At the vdW-DF level, the (0001) surface of Sc3Ga (space group P63/mmc) (9.8 Å film) (remark: doubtful: it includes the strain energy of another functional's geometry) shows a surface energy of 1.22 J/m2.

At the HSE06 level, a neutral vacant Sc site (next to 3 Ga, 3 Sb and 8 Sc) in hexagonal Sc<sub>10</sub>Ga<sub>3</sub>Sb<sub>3</sub> (space group No. 189) (32-site supercell, all Δμ = 0 relative to the elemental phases) (remark: doubtful: it includes the strain energy of another functional's geometry) shows a defect formation energy of 2.00 eV.

At the r2SCAN level, CdZn7O8 (space group P3m1) shows a lattice constant a of 3.264 Å and a lattice constant c of 21.32 Å.

At the vdW-DF2 level, a (0001) film of NbCo3 (about 14 Å thick, with Cu for the outermost Co) shows a density of states within about 0.2 eV of the Fermi level of 0.657 states/eV per atom, a spin polarisation near the Fermi level of -1.44 % and a largest spin moment on one atom of 0.518 μB.

At the PBEsol level, a (11-20)-cut slab of TiV<sub>2</sub>C<sub>2</sub> (slab thickness of about 7 Å, surface indexed in the ordered cell) shows a lattice constant a of 5.088 Å, a lattice constant b of 7.132 Å, a mean distance to the nearest neighbour of 1.958 Å and a height between the outermost atoms of 5.883 Å.

At the MS2 level, the (0001) surface plane of trigonal tellurium (11.9 Å slab) (remark: doubtful: it includes the strain energy of another functional's geometry) shows a surface energy of 0.33 J/m2.

According to PET-OMat-S (machine-learned potential), the (110) surface plane of tetragonal TiVZn<sub>4</sub> (space group No. 123) (7.7 Å slab) has a surface energy of 1.41 J/m2.

According to LDA, HfCuSi2 (space group P4/nmm) has a theoretical band gap of 0.00 eV.

At the PBEsol level, a neutral P vacancy (site 2 of 4) in Hf3ZrP4 (space group P3m1) (32-atom cell) shows a density of states within about 0.4 eV of the Fermi level of 0.334 states/eV per atom.

In the lab, undoped MnSe (NaCl type, Fm-3m) shows a band gap of 2.5 eV. According to LDA, Cu substituting for Mn in MnSe (space group I-4m2) (1 in 16) has a theoretical widest gap near the Fermi level of 1.250 eV and a theoretical gap between filled and empty levels of 0.000 eV.

At the HSE06 level, the (10-10) surface plane of trigonal CsVMo<sub>2</sub>O<sub>8</sub> (space group No. 164) (14.7 Å slab) shows a largest spin moment on one atom of 1.586 μB.

At the r2SCAN level, the (10-10) surface of ZrPtSi (space group P-62m) (20.8 Å film) shows a work function of 4.46 eV.